First-principles data

compound  case  functional  result
gas-phase ligand exchange Sn(N(CH3)2)4 + AlCl3 → Sn(N(CH3)2)3Cl + Al(N(CH3)2)Cl2  -  ωB97X-D3(BJ)  bond length r(Sn–N) (reactant 1, reacting bond) 2.01 Å; Mayer bond order in reactant 1 of the Sn–N bond involved in the reaction 0.87; Hirshfeld charge of Sn in the first reactant 0.66 e; r(Al-Cl) for the reacting bond of reactant 2 2.07 Å; MBO(Al–Cl) for the reacting bond in the second reactant 1.27; Hirshfeld charge on Al in the second reactant 0.54 e
the gas-phase protolysis Sn(NH2)2Cl2 + NH3 → Sn(NH2)3Cl + HCl  -  ωB97X-D3(BJ)  length of the newly formed Sn–N bond in the first product 2.00 Å; Mayer bond order of the new Sn-N bond in the first product 1.05; q_Sn (Hirshfeld, product 1) 0.67 e; length of the newly formed H–Cl bond in the second product 1.28 Å; BO_Mayer(H–Cl) of the new bond in product 2 0.99
the product complex of the gas-phase ligand exchange Sn(N(CH3)2)4 + AlCl3 → Sn(N(CH3)2)3Cl + Al(N(CH3)2)Cl2  singlet  ωB97X-D3(BJ)  Sn-N bond length (bond that breaks during the reaction) 2.33 Å; Mayer bond order of the Sn–N bond broken in the reaction 0.44; Al-Cl bond length (bond that breaks during the reaction) 4.89 Å; Mayer bond order of the Al–Cl bond broken in the reaction 0.00; r(Sn–Cl) for the bond made in the reaction 2.43 Å; Mayer bond order of the Sn–Cl bond formed in the reaction 0.93
third transition state in the aqueous cleavage of the Sn-N bond of SnF3-NHSn(OH)3 (a cluster model of the oxidised surface of a nitride of Sn) by HF2⁻  3 further explicit waters, etchant at 1 mol/L, a path on which the metal first binds the new group; at this point: Sn-O forms, Sn-N breaks and H transfer  B3LYP-D4/C-PCM  distance between the central Sn and the leaving N 2.950 Å; abs(ν$_{imag}$) 83 1/cm; forming Sn–O bond distance 2.170 Å; angle θ between the incipient bond and the bond to the leaving group (LG) 64 °